Task: estimate the RPBE//rev-vdW-DF2 result for the reaction MoH2Cp2(g) + 5 HCHO(g) → Mo(s) + 5 C2H2(g) + 5 CO(g) + 6 H2(g) (remark: this method missed its lab check, putting depositions too far uphill).
Answer: ΔE$_{el}$ for the reaction 11.31 eV, Gibbs free energy of reaction at 200 °C and 1 bar partial pressure of each gas 3.04 eV, Gibbs free energy of reaction at 300 °C and 1 bar partial pressure of each gas 1.59 eV and Gibbs free energy of reaction at 400 °C and 1 bar partial pressure of each gas 0.13 eV